Si<sub>3</sub>H<sub>8</sub>* → SiH<sub>3</sub>SiHSiH<sub>3</sub>* + H* on Si-terminated IrSi(011) (b < a < c) with 7.6 Si nm⁻² preadsorbed, A = 1.57 nm² by harmonic transition-state theory on optB88-vdW//rev-vdW-DF2 (remark: the same calculation in rev-vdW-DF2 missed its lab check on clean surfaces' barriers) -> log10 of the forward rate constant in s⁻¹ at 200 °C 10.6, log10 of the forward rate constant in s⁻¹ at 300 °C 10.8, log10 of the forward rate constant in s⁻¹ at 400 °C 10.9, log10(k<sub>rev</sub>/s⁻¹) at 300 °C, per site at unit coverages 1.5, log₁₀ of the surface reaction probability per collision from the gas phase at 300 °C -0.5
Ge vacancy near the GeO<sub>2</sub>/Ge(001) interface, 3.5 Å on the Ge side of interface 1, site bonded to 4 Ge atoms by DFT-HSE06 (remark: one site in one model; shallow levels aren't counted; a nearby site is lower; a lower state of another sort isn't counted) -> ground-state charge state in the p-type limit (E<sub>F</sub> at the Ge VBM) -1 e, defect charge state with the Fermi level at the Ge conduction band edge -2 e